DFT results

HfTaNbC3 (I4mm), Ti substituting for Nb, 1 in 5; RPBE; density of electronic states g(E) within roughly 0.4 eV on either side of the Fermi level: 0.305 states/eV per atom
beta-GaS (P63/mmc), Hg substituting for Ga, 25% Hg; r2SCAN+D3(BJ); lattice parameter along the a axis: 3.614 angstrom; c-axis lattice parameter: 15.48 angstrom; average distance from the impurity site to the 4 nearest atoms: 2.550 angstrom; change in cell volume per atom: 1.805 %
rutile SnO2 (P42/mnm), (100) surface, 9.5-Å-thick slab; LDA; ionisation energy: 8.43 eV [observed: SnO2 (P42/mnm): ionisation energy = 7.9 eV]
GeSi2N4 (P21/m), (010) surface, 7.4-Å-thick slab; PBE+D3(BJ); E_vac − E_CBM: 4.72 eV
Ge5SiN8 (Pm); B3LYP; calculated largest E_g near the Fermi energy: 4.508 eV; calculated HOMO-LUMO energy gap ΔE_HL: 4.508 eV
YScFe4 (F-43m); GGA-PBEsol; density of electronic states g(E) within roughly 0.4 eV on either side of the Fermi level: 0.907 states/eV per atom; spin polarization near the Fermi level: -7.53 %; maximum atom-resolved spin moment: 1.610 μ_B
Ge2Si (Pmn21), (100) surface, 5.9 Å film, hydrogen-capped; LDA; ionisation energy: 4.78 eV
Ta8C5 (R-3m), neutral Ta vacancy (3-fold site), Ta-rich case, periodic cell with 26 atoms; GGA-PBE; defect formation enthalpy ΔH_f: 3.05 eV
InGaSe2 (P4/mmm); GGA-PBEsol; lattice parameter along the a axis: 3.988 angstrom; c-axis lattice parameter: 5.617 angstrom
gray tin (Sn), (001) surface, H-terminated 9.8 Å slab; PBEsol+D3; E_vac − E_CBM: 4.17 eV
Cd3Se2Te (P3m1), (11-20) surface, 9.0-Å-thick slab; GGA-PBE; ionisation energy: 5.56 eV
Ti3ZrO8 (Pmm2), neutral O vacancy (site 5 of 6), 48-atom supercell; r²SCAN; calculated largest E_g near the Fermi energy: 2.456 eV; calculated HOMO-LUMO energy gap ΔE_HL: 0.000 eV
YInAl2O6 (Imm2); PBE0@PBE; calculated band-gap energy: 4.54 eV
InAlCTe (R3m); vdW-DF2; density of electronic states g(E) within roughly 0.4 eV on either side of the Fermi level: 0.315 states/eV per atom
Ge3Si3C2 (P3m1), Sb substituting for Ge (next to 1 Ge and 3 Si), 1 in 12; vdW-DF-cx; density of electronic states g(E) within roughly 0.4 eV on either side of the Fermi level: 0.184 states/eV per atom
MgZnTe2 (P3m1), (11-20) surface, 8.8 Å film; GGA-PBE; calculated E_g^dir: 2.299 eV
WMoSe4 (C2/m), sheet, 1 layer; r2SCAN+rVV10; ionisation energy: 5.46 eV
ZrWS2 (Pmm2); GGA-PBE; bulk elastic modulus: 173 GPa
MoSSe (Cm); PET-OMat-S+D3(BJ) (machine-learned potential); cell volume per atom: 18.6 Å³/atom
MnBi2Te4 (R-3m), sheet, 1 layer; revTPSS; magnetic moment: 0.71 μB/atom
SnGeSSe3 (Cm), two-dimensional (2D) nanosheet, 4-layer; r2SCAN+D3(BJ); calculated band-gap energy: 0.39 eV
Fe3Co (Pmma), (100) surface, 5.9 Å film; EAM (force field); surface formation energy: 1.60 J/m^2
perovskite NaSbO3, (100) surface, 8.2-Å-thick slab; PET-OMat-S (machine-learned potential); surface formation energy: 1.08 J/m^2
HfZrS4 (C2/m), sheet, 2 layers; GLLB-SC; calculated E_g^dir: 2.306 eV
willemite-II Si3N4 (I-43d), Se at the N position, site fraction 1/16; GGA-PBE (remark: doubtful); substitution energy E_sub: 6.26 eV
RbAu (Pm-3m); GGA-PBE; calculated largest E_g near the Fermi energy: 0.408 eV; calculated HOMO-LUMO energy gap ΔE_HL: 0.408 eV
Co3Fe (Pm-3m), (111) surface, 4.0 Å film; GGA-PBEsol; surface formation energy: 2.55 J/m^2
β-InGaO3, (100) surface, 12.9-Å-thick slab; revPBE+D3(BJ); calculated band-gap energy: 1.68 eV [observed: bulk InGaO3 (β-Ga2O3 type, C2/m): band gap = 3.3 eV (approximate)]
SnGeSe4 (P2/m), two-dimensional (2D) nanosheet, 1-layer slab; PBE+D3(BJ); ionisation energy: 5.72 eV
ScIn3Ga4N8 (P1); GGA-PBEsol; mean interatomic distance between scandium and its 4 nearest neighbouring atoms: 2.076 angstrom
Se2SiO6 (P21/c), (010) surface, 6.5 Å film; rSCAN; calculated E_g^dir: 2.889 eV
hcp Ag (P63/mmc), (0001) surface, 9.5 Å film; r²SCAN (remark: doubtful: it includes the strain energy of another functional's geometry); surface formation energy: 0.88 J/m^2 [observed: Ag (Fm-3m): mean surface energy = 1.12 J/m² (solid at melting point)]